Computed values

When In4Te3 [Pnnm] (biaxial ε∥ = -1.5%, (100) plane) is calculated with GGA-PBEsol, the E_strained − E_unstrained is 3.308 meV/atom and the average in-plane stress (σxx + σyy)/2 (tensile > 0) is -1.143 GPa.
We ran MS2 on Ba2TlPCl2 [P-6m2] (biaxial ε∥ = +1.5%, (0001) plane) and found that its E_strained − E_unstrained is 2.452 meV/atom and its average in-plane stress (σxx + σyy)/2 (tensile > 0) is 0.850 GPa.
We ran SCAN+rVV10 on β-PbO2 [P42/mnm] (-0.5% biaxial strain in the (110) plane) and found that its E_strained − E_unstrained is 1.342 meV/atom and its average in-plane stress (σxx + σyy)/2 (tensile > 0) is -2.056 GPa.
We ran EAM (force field) on Pt2Al [Pnma] (biaxial ε∥ = -2.4%, (010) plane) (remark: doubtful: it relaxed to a cell whose proportions differ from the given one's by over 8%) and found that its E_strained − E_unstrained is 12.06 meV/atom and its average in-plane stress (σxx + σyy)/2 (tensile > 0) is -5.411 GPa.
We ran GGA-PBEsol on Hf4MnRh3 [P4/mmm] (under uniaxial strain of +2.4% in the [110] direction, other dimensions fixed) (remark: doubtful) and found that its E_strained − E_unstrained is 7.413 meV/atom.
When Pd6CoAl2 [Fmmm] (+1% biaxial strain in the (001) plane) is calculated with PET-OMat-S (machine-learned potential), the E_strained − E_unstrained is 1.777 meV/atom and the average in-plane stress (σxx + σyy)/2 (tensile > 0) is 1.852 GPa.
When Fe5Pt4Ni [P4/mmm] (uniaxial [001] strain of -1.5%) is calculated with r²SCAN (remark: doubtful), the E_strained − E_unstrained is 1.943 meV/atom.
We ran MACE-MPA-0 (machine-learned potential) on HfTi4MoSi4 [P4/m] (uniaxial [110] strain of -2.4%) and found that its E_strained − E_unstrained is 6.771 meV/atom and its uniaxial tensile stress (negative in compression) is -5.856 GPa.
We ran SevenNet-l3i5 (machine-learned potential) on Y6C2N [C2/m] (biaxial ε∥ = +3%, (010) plane) and found that its E_strained − E_unstrained is 16.29 meV/atom and its average in-plane stress (σxx + σyy)/2 (tensile > 0) is 3.682 GPa.
We ran GGA-PBEsol on Ti4AlN3 [P63/mmc] (+1.2% biaxial strain in the (0001) plane) and found that its E_strained − E_unstrained is 4.469 meV/atom and its average in-plane stress (σxx + σyy)/2 (tensile > 0) is 5.513 GPa.
We ran PET-OMat-S (machine-learned potential) on NbRuCoPt [Pmmm] (-1.5% biaxial strain in the (001) plane) and found that its E_strained − E_unstrained is 8.854 meV/atom and its average in-plane stress (σxx + σyy)/2 (tensile > 0) is -6.770 GPa.
When C2N2Te3 [Pnma] (+3.6% biaxial strain in the (100) plane) is calculated with r2SCAN+D3(BJ), the E_strained − E_unstrained is 3.978 meV/atom and the average in-plane stress (σxx + σyy)/2 (tensile > 0) is 0.648 GPa.